{"formula": "Na2CuSnCl6", "sg": "R3, rhombohedral", "xc": "r2SCAN meta-GGA", "min. optical phonon freq. at Γ (imag. as negative) [1/cm]": 77.82}
{"formula": "Ga2Al2P3As", "sg": "P3m1, trigonal", "case": "at the lattice parameters of Ga2Al2P3Sb", "xc": "r2SCAN meta-GGA", "min. optical phonon freq. at Γ (imag. as negative) [1/cm]": 61.54}
{"formula": "BaEu4Cd", "sg": "P4/mmm, tetragonal", "xc": "HISS", "remark": "doubtful: it relaxed to a cell whose proportions differ from the given one's by over 8%", "min. optical phonon freq. at Γ (imag. as negative) [1/cm]": 27.49}
{"formula": "Sr2AgO2I", "sg": "R-3m, rhombohedral", "case": "at the lattice parameters of Sr2AgO2Br", "xc": "GGA-PBEsol", "min. optical phonon freq. at Γ (imag. as negative) [1/cm]": 58.72}
{"formula": "tetragonal HfO2", "case": "shear strain of +3.6% between the [001] and [110] directions", "xc": "GGA-PBEsol", "min. optical phonon freq. at Γ (imag. as negative) [1/cm]": 103.9}
{"formula": "Ca2Cu2PAs", "sg": "P-6m2, hexagonal", "case": "uniaxial ε_[1-100] = +1.6%, ε⊥ = 0", "xc": "GGA-PBEsol", "min. optical phonon freq. at Γ (imag. as negative) [1/cm]": 88.92}
{"formula": "Hf4CB3", "sg": "P4/mmm", "xc": "GGA-PBEsol", "min. optical phonon freq. at Γ (imag. as negative) [1/cm]": 86.39, "ab-plane electron-phonon resistivity at 300 K [uOhm cm]": 7.334, "phonon-limited resistivity along the c axis at 300 K [uOhm cm]": 18.64, "electron-phonon mass enhancement parameter λ": 0.314, "conduction-electron mean free path at 300 K [nm]": 11.55}
{"formula": "Cs2Ti2O5", "sg": "C2/m, monoclinic", "xc": "GGA-PBEsol", "min. optical phonon freq. at Γ (imag. as negative) [1/cm]": 46.59, "direction-averaged optical dielectric constant": 3.901, "n_avg (long-wavelength limit, mean over directions)": 1.975}
{"formula": "Hg4SnS4Te", "sg": "R3m", "xc": "PET-OMat-S (machine-learned potential)", "min. optical phonon freq. at Γ (imag. as negative) [1/cm]": -95.80}
{"formula": "CaWF6", "sg": "Fm-3m, cubic", "xc": "PET-MAD-S 1.6 (machine-learned potential)", "min. optical phonon freq. at Γ (imag. as negative) [1/cm]": 83.73}
{"formula": "La3As2Se", "sg": "Immm, orthorhombic", "case": "at the lattice parameters of La3As2S", "xc": "SevenNet-0 (machine-learned potential)", "min. optical phonon freq. at Γ (imag. as negative) [1/cm]": 65.37}
{"formula": "hcp Ag", "sg": "P6_3/mmc, hexagonal", "case": "(11-20) plane strained biaxially by -2%", "xc": "HSE06 hybrid DFT", "min. optical phonon freq. at Γ (imag. as negative) [1/cm]": 71.89}